Simulation summary

1. GeSi3O8 (#65), point defect B_Si (site 2 of 2), 1 in 6: r²SCAN substitution energy 6.2 eV
2. GaAl3P2Sb2 (P-4m2), Sn substituting for P, 1 in 8: PET-OMat-S (machine-learned potential) substitution energy 1.9 eV
3. stannite CuZn2GaSe4, point defect Mg_Cu, 1 in 4: GGA-PBEsol substitution energy -0.6 eV
4. antiperovskite lithium oxide chloride, point defect Te_Cl, 1 in 8: GGA-PBEsol substitution energy 3.8 eV